Calculated properties

rhombohedral Ga8 Mg2 Ni9 (space group R-3m) by DFT-r2SCAN -> electrical resistivity of a square nanowire 8 nm wide at 300 K (r2SCAN) 9.3 μΩ·cm
orthorhombic Cu2 Ni2 Y1 Zn1 (space group Cmmm) by DFT-r2SCAN -> electrical resistivity of a square nanowire 8 nm wide at 300 K (r2SCAN) 15.9 μΩ·cm
cubic Au1 Mg1 Sb1 (space group F-43m) by DFT-r2SCAN -> electrical resistivity of a square nanowire 8 nm wide at 300 K (r2SCAN) 89.0 μΩ·cm
Lu2Cu3Zn8Al6 (space group R-3m) by DFT-r2SCAN -> electrical resistivity of a square nanowire 8 nm wide at 300 K (r2SCAN) 31.3 μΩ·cm
beta-brass (CuZn) (space group Pm-3m) by DFT-r2SCAN -> electrical resistivity of a square nanowire 8 nm wide at 300 K (r2SCAN) 11.3 μΩ·cm
hexagonal B8 Cd1 Ti5 (space group P-6m2) by DFT-r2SCAN -> electrical resistivity of a square nanowire 8 nm wide at 300 K (r2SCAN) 21.1 μΩ·cm
LuHfN2 (space group R-3m) by DFT-r2SCAN -> electrical resistivity of a square nanowire 8 nm wide at 300 K (r2SCAN) 26.6 μΩ·cm
rhombohedral C6 Li1 (space group R-3m) by DFT-r2SCAN -> electrical resistivity of a square nanowire 8 nm wide at 300 K (r2SCAN) 11.4 μΩ·cm
skutterudite-type NiP3 by DFT-r2SCAN -> electrical resistivity of a square nanowire 8 nm wide at 300 K (r2SCAN) 87.2 μΩ·cm
hexagonal B6 Hf1 Sc2 (space group P6/mmm) by DFT-r2SCAN -> electrical resistivity of a square nanowire 8 nm wide at 300 K (r2SCAN) 20.1 μΩ·cm
PtGe2 (space group Pnnm) by DFT-r2SCAN -> electrical resistivity of a square nanowire 8 nm wide at 300 K (r2SCAN) 30.2 μΩ·cm
tetragonal Ga2 Hf1 Zn1 (space group P4/mmm) by DFT-r2SCAN -> electrical resistivity of a square nanowire 8 nm wide at 300 K (r2SCAN) 25.4 μΩ·cm
La2Cu3Al5 (space group P4mm) by DFT-r2SCAN -> electrical resistivity of a square nanowire 8 nm wide at 300 K (r2SCAN) 31.1 μΩ·cm
LiPrZn2Al2 (space group Cmmm) by DFT-r2SCAN -> electrical resistivity of a square nanowire 8 nm wide at 300 K (r2SCAN) 45.7 μΩ·cm
tetragonal B1 Pt3 Y1 (space group P4mm) by DFT-r2SCAN -> electrical resistivity of a square nanowire 8 nm wide at 300 K (r2SCAN) 29.8 μΩ·cm
monoclinic N6 Sc5 Zr1 (space group C2/m) by DFT-r2SCAN -> electrical resistivity of a square nanowire 8 nm wide at 300 K (r2SCAN) 38.6 μΩ·cm
monoclinic Cs1 Mo1 Re1 Ta1 Te3 (space group P2_1/m) by DFT-r2SCAN -> electrical resistivity of a square nanowire 8 nm wide at 300 K (r2SCAN) 77.4 μΩ·cm
rhombohedral Br1 Cs1 K8 (space group R3m) by DFT-r2SCAN -> electrical resistivity of a square nanowire 8 nm wide at 300 K (r2SCAN) 20.8 μΩ·cm
hexagonal B2 C1 Hf2 (space group P6_3/mmc) by DFT-r2SCAN -> electrical resistivity of a square nanowire 8 nm wide at 300 K (r2SCAN) 22.8 μΩ·cm
hexagonal B4 Dy1 Nb1 (space group P6/mmm) by DFT-r2SCAN -> electrical resistivity of a square nanowire 8 nm wide at 300 K (r2SCAN) 22.1 μΩ·cm
AgZn3 (space group P-6m2) by DFT-r2SCAN -> electrical resistivity of a square nanowire 8 nm wide at 300 K (r2SCAN) 15.7 μΩ·cm
Sc7ZrO4 (space group R3m) by DFT-r2SCAN -> electrical resistivity of a square nanowire 8 nm wide at 300 K (r2SCAN) 150.7 μΩ·cm
orthorhombic Cu2 Ge1 Mg1 (space group Cmcm) by DFT-r2SCAN -> electrical resistivity of a square nanowire 8 nm wide at 300 K (r2SCAN) 12.8 μΩ·cm
tetragonal Hf1 N2 Sc1 (space group I4_1/amd) by DFT-r2SCAN -> electrical resistivity of a square nanowire 8 nm wide at 300 K (r2SCAN) 20.0 μΩ·cm